DFT results

LiHg2CdF8 (P-1) by r²SCAN → Hg spin moment magnitude (with SOC) 0.15 μ_B, net spin moment with SOC 0.96 μB per formula unit
U2PH2S (P-3m1) by r²SCAN → U spin moment magnitude (with SOC) 1.73 μ_B
Br8KPb2Pu (P2/m, No. 10) by r2SCAN+U → Pu spin moment magnitude (with SOC) 4.64 μ_B, net spin moment with SOC 4.85 μB per formula unit
IrO6PdSb (P-31c, No. 163) by r²SCAN → Pd spin moment magnitude (with SOC) 0.95 μ_B, Ir spin moment magnitude (with SOC) 0.50 μ_B, net spin moment with SOC 0.18 μB per formula unit